{"formula": "strontium titanium trioxide", "sg": "P4mm, No. 99", "case": "+1.6% biaxial strain in the (001) plane, other dimensions held", "lab value": "unstrained SrTiO3 (cubic perovskite, Pm-3m): band gap = 3.3 eV (indirect, approximate)", "xc": "GW (G0W0 from LDA)", "calculated band gap [eV]": 3.37}
{"formula": "WMoO₆", "sg": "P2₁, No. 4", "case": "+2.4% biaxial strain in the (001) plane, other dimensions held", "xc": "PBEsol", "mean distance to the nearest neighbour [Å]": 1.775, "shortest distance from O to its first shell of neighbours [Å]": 1.728, "longest distance from O to its first shell of neighbours [Å]": 2.017}
{"formula": "Cd7Si", "sg": "P4/mmm", "xc": "PBEsol", "remark": "without LO-TO splitting", "highest zone-center phonon frequency [cm-1]": 145}
{"formula": "boron nitride", "case": "ultrathin sheet", "xc": "PBE0@PBE", "ionization energy [eV]": 7.01}
{"formula": "Ga₂CO", "sg": "P3m1, No. 156", "case": "at 5 GPa", "xc": "PBEsol", "density of states within about 0.2 eV of the Fermi level [states/eV per atom]": 0.127}
{"formula": "zinc monoxide", "case": "-0.75% uniaxial strain along [11-20]", "xc": "PBEsol", "energy relative to the unstrained cell [meV/atom]": 0.215, "uniaxial stress, positive in tension [GPa]": -0.859}
{"formula": "WVS₄", "sg": "P6̄m2, No. 187", "case": "+1.5% shear strain between [0001] and [11-20]", "xc": "PBE+D3(BJ)", "density of states within about 0.2 eV of the Fermi level [states/eV per atom]": 0.295, "spin polarisation near the Fermi level [%]": -38.49, "largest spin moment on one atom [μB]": 0.682, "energy relative to the unstrained cell [meV/atom]": 0.208, "shear stress [GPa]": 0.270}
{"formula": "SnPb2S3", "sg": "I4/mmm", "case": "+1.5% uniaxial strain along [001]", "xc": "PBEsol", "calculated band gap [eV]": 0.00}
{"formula": "Ta₂Nb₃C₂N₃", "sg": "Amm2, No. 38", "xc": "MACE-MPA-0 (machine-learned potential)", "remark": "without LO-TO splitting", "highest zone-center phonon frequency [cm-1]": 556}
{"formula": "AlRuO₃", "sg": "Pm3̄m, No. 221", "xc": "MACE-MPA-0 (machine-learned potential)", "remark": "not the ground state", "bulk modulus [GPa]": 185}
{"formula": "Ba₂Sr₂V₂O₉", "sg": "P6₃/m, No. 176", "xc": "PBE+U", "volume [Å³/atom]": 16.2}
{"formula": "ZrGe₃O₈", "sg": "P2/m, No. 10", "xc": "vdW-DF-cx", "remark": "doubtful: it includes the strain energy of another functional's geometry", "formation energy [eV/atom]": -2.12}
{"formula": "Hf₄SSe₇", "case": "ultrathin sheet", "xc": "HSE06", "calculated smallest direct gap [eV]": 1.405}
{"formula": "InGa₅Te₆", "case": "ultrathin sheet, -1.2% biaxial strain in its plane", "xc": "PBE0@PBE", "electron affinity [eV]": 2.91}
{"formula": "lead zirconate titanate 50/50", "sg": "P4/mmm, No. 123", "xc": "HSE03", "calculated band gap [eV]": 3.12}
{"formula": "In3Ga2PAs4", "sg": "Imm2", "xc": "optB88-vdW", "volume [Å³/atom]": 26.5}